Calculated properties

3R-MoS2 (R3m), Al in an interstitial position, each chemical potential set to the energy per atom of the pure element by rev-vdW-DF2 with HSE06 band edges (remark: a lower state may be missing; not checked against measurements) => defect formation energy at mid-gap 1.17 eV, defect charge state q (EF at midgap) 1 e
CH3C(CH3)NCH on Si-terminated CoSi2(111) by RPBE//rev-vdW-DF2 (remark: the same calculation in rev-vdW-DF2 missed its lab check) => formation energy (gas-phase references: CH4, NH3, H2) 4.98 eV